DFT results

non-crystalline SiO2 with 4.1 surface OH groups per square nanometer, reaction O-H* + Cu(hfac)2 → O-Cu(hfac)* + Hhfac (Cu(hfac)2 = bis(hexafluoroacetylacetonato)copper) at a full inhibitor layer of (dimethylamino)trimethylsilane (bound by SiMe3(NMe2) + H* → SiC3H9* + C2H7N; 2.8 per nm²), less one molecule per cell,, slab cell with a surface area of 1.45 nm² | ωB97M-V//r2SCAN+rVV10 (remark: not checked against measurements; one patch of a glass that a learned potential made; the slab has a lower form) | ΔE_rxn (separated reactants → adsorbed products): 0.02 eV | net reaction energy with reactants and products at infinite separation: 0.75 eV